Simulation summary

Compound; Space group; System; Theory; r2SCAN rms vibrational amplitude of Ir per Cartesian direction at 298 K [Å]
CaIrH3; Pm-3m; element: Ir; r²SCAN, harmonic; 0.071